Computed values

crystal  space group  method  result
orthorhombic Sr2ScGaO5  Cmc21  r2SCAN  r²SCAN energy gap without spin-orbit interaction 3.88 eV
monoclinic K2MgUS4  P2/m  r2SCAN+rVV10 shifted to the HSE06 gap  refractive index at 35° from [001] at a wavelength of 589 nm 2.08; real part of the refractive index at 589 nm with the electric field 17° off the a axis 2.22; refractive index at 589 nm for light polarized along b 2.40